First-principles data

clean Si(100)-p(2×2) with buckled dimers, band of the rock of CH3 bonded to N (mixed with the rock of CH3 bonded to C; rock of CH2 bonded to C and N; the higher in wavenumber of 2 such; 3 modes per cell) at the reacting site after the step Hf(NEtMe)4 → Hf(NEtMe)3* + NEtMe*, 1.2 nm² cell by r2SCAN+rVV10 (remark: the product may have lower forms) -> share of the named motion in the band 31 %
α-cristobalite SiO$_2$(101) surface with 4.9 single silanol groups per nm², band of the bend of CH bonded to two C (mixed with the motion of the slab's own bonds; the 7th highest in wavenumber of 7 such; one mode per cell) at the reacting site after the step O-H* + SiPh(OMe)3 → O-SiPh(OMe)2* + MeOH, 1.6 nm² cell by r2SCAN+rVV10 (remark: the product may have lower forms; less sure, as it couples to atoms that were held) -> share of the named motion in the band 61 %
β-Si$_3$N$_4$(0001) with surface densities of 6.0 nm⁻² for NH$_2$ and 6.0 nm⁻² for NH, band of the Hf-N stretch of NH2 bonded to Hf (mixed with the rock of NH2 bonded to Hf and Si; motion of the slab's own bonds; one mode per cell) at the reacting site after the step N-HfCl3* + NH3 → N-HfCl2(NH2)* + HCl (earlier: HfCl4 binds at N-H and loses Cl as HCl), 1.5 nm² cell by r2SCAN+rVV10 (remark: the product may have lower forms; less sure, as it couples to atoms that were held) -> share of the named motion in the band 40 %
hydroxylated α-Al2O3(0001), with 15.3 bridging OH per nm², band of the antisymmetric Mo-F stretch of F bonded to Mo (mixed with the bend of OH bonded to two Al; 2 modes per cell) at the reacting site before the step O-H* + O-MoF5* → (O)2MoF4* + HF (earlier: MoF6 binds at O-H and loses F as HF), 1.4 nm² cell by r2SCAN+rVV10 (remark: less sure, as it couples to atoms that were held) -> share of the named motion in the band 60 %
hydroxylated m-HfO$_2$(-111) (2.3 terminal OH and 2.3 μ-OH per nm²), band of the Mo-Cl stretch of Cl bonded to Mo (mixed with the skeletal bend at Hf bonded to seven O; 2 modes per cell) at the reacting site after the step O-H* + MoO2Cl2 → O-MoO2Cl* + HCl, 1.3 nm² cell by r2SCAN+rVV10 (remark: the product may have lower forms; less sure, as it couples to atoms that were held) -> share of the named motion in the band 39 %